formula	space group	system	functional	remark	result
RhSi	No. 62	beryllium in an interstitial position (Beᵢ)	RPBE on r²SCAN geometries	not checked against measurements	solution energy of Be relative to bulk Be 0.25 eV
anion-substituted wurtzite Al₀.₇₅Sc₀.₂₅N with 4.17 C and 4.17 O atoms per 100 anion sites	-	stress-free, one quasi-random Al36Sc12C2N44O2 cell, uniform polarization reversal through the layered hexagonal structure	DFT-PBEsol	not checked against measurements	ferroelectric switching barrier 81.5 meV per formula unit; E_reversed − E_initial (dopants fixed in place) 3.4 meV per formula unit; c-axis spontaneous polarization, half the polarization change on switching 108.0 μC cm⁻²
tetragonal rutile SnO₂	-	chromium replacing tin (Cr_{Sn}), net spin 2 μB at charge 0 and 3 μB at charge -1	HISS	-	mass-weighted atomic displacement between the relaxed 0 and -1 charge states 1.14 amu^½ Å; largest atom displacement on changing charge state, 0/-1 0.10 Å
short-circuited TaN(111)/Hf₀.₅Zr₀.₅O₂(001)/TaN(111) capacitor with a polar Pca2_1 film and Ta-terminated electrodes	-	8 cation planes thick, ordered alloy, rock-salt TaN strained to fit the film, abrupt single-domain model, polarization counted from cubic fluorite, with 1/2 O removed for each outermost cation at its top interface, at the bottom electrode	RPBE on r²SCAN+rVV10 geometries	the same calculation in r2SCAN+rVV10 missed its lab check; an electrode reconstructed; includes any change in the interface's bonding	ΔφBn on switching P from pointing toward the electrode to pointing away from it -0.82 eV
clean monoclinic ZrO₂(1̄11) surface	-	N atom (in C4H10N; bonded to 2 C, and to Zr of the surface) of reacted Ta(NtBu)(NEt2)3 (split into C12H29N3Ta (on O and Zr) and C4H10N (on Zr)), coverage 0.56 per nm²	r²SCAN ΔSCF on r²SCAN+rVV10 geometries	not checked against measurements; other products may be lower	ΔBE(N 1s) relative to N coordinated to 2 C and one Ta in gaseous Ta(NtBu)(NEt2)3 -0.71 eV; initial-state part of the N 1s shift (relative to N bonded to 2 C and Ta in gaseous Ta(NtBu)(NEt2)3) 0.43 eV; final-state (screening) part of the N 1s shift (relative to N bonded to 2 C and Ta in gaseous Ta(NtBu)(NEt2)3) -1.14 eV
β-ZrF₄ (100) facet	-	reaction Zr* + 4 F* + CH3COOH(g) → Zr vacancy + ZrF3(CH3COO)(g) + HF(g) at a top Zr atom (originally bonded to 6 F), 1.54 nm² cell	r²SCAN+rVV10	this method missed its lab check on which materials etch	overall reaction energy, normalized per atom removed 3.54 eV
4H-SiC	P63mc	Tc on Si's site, 4H polytype, charge +1, spin 1, on the quasi-cubic site of Si, about C3v symmetry, nucleus: Si with 4 C at 1.87 to 1.91 Å, 3.09 Å from the atom with the most spin, mean of 3 alike	PBEsol on HSE06 geometries	-	net unpaired spin inside the atomic Voronoi polyhedron 0.022 electrons
Al₃Sc	No. 221	L12 structure, in shear on (001) along [110], other stresses relaxed	DFT-PBEsol	-	τ_true(γ = 21%) 11.1 GPa
initially bare W(110), then modified (added Cl: 14.2 per nm²)	-	recoil ejection of Cl from the surface, kick along the outward normal to the Cl atom, which has 1 Cl-W bond to the surface and is outermost, 0.85 nm² cell at 0 K	PBEsol on r²SCAN geometries	the same calculation in r2SCAN missed its lab check on differences between elements' cohesive energies	frozen-geometry removal energy E_rem of neutral Cl 4.46 eV
ZnF₂(110) surface	-	ligand transfer F* + NbCl5 → Cl* + NbFCl4, which hands Cl to a top Zn atom (originally bonded to 5 F), 1.65 nm² cell	ωB97M-V//r²SCAN+rVV10	not checked against measurements	energy of the deepest well located, relative to the separated reactants -2.06 eV
amorphous In-Ga mixed oxide with a molar In-to-Ga ratio of 3:1	-	O atom (bonded to 3 In; 2.39 Å from the defect) at an O vacancy holding one H (charge +1; as H on metal; the missing O was bonded to 3 In and 1 Ga; nearest metals Ga at 2.0 Å, In at 2.1 Å, In at 2.2 Å, In at 2.4 Å and In at 3.6 Å)	DFT (r2SCAN)	not checked against measurements; a learned potential made the glass; without the cell's charged background, about 0.2 eV higher per unit of positive charge; with the core hole its sign may differ	ΔEB(O 1s, initial state) with respect to the pristine-film O average -0.06 eV; defect-induced initial-state shift in the O 1s binding energy of the same atom 0.33 eV
Si₀.₅Ge₀.₅(100) with Si–OH and Ge–H on every dimer, alternating sides along the dimer row	-	F atom (bonded to Si of the surface; F-surface Si 1.59 Å) of reacted ClF3 (split into Cl (on Si) and 3 × F (on Si)), coverage 0.82 per nm²	r²SCAN ΔSCF on r²SCAN+rVV10 geometries	not checked against measurements; one random arrangement of the alloy; other products may be lower	F 1s core-level shift vs. the mean of the 3 F atoms bonded to Cl in gas-phase ClF₃ -2.29 eV; initial-state contribution to the F 1s core-level shift relative to F bonded to Cl in gaseous ClF₃, a mean over 3 such atoms -1.35 eV; final-state component of the F 1s core-level shift (CLS) vs. F bonded to Cl in gas-phase ClF₃, mean of 3 such atoms -0.94 eV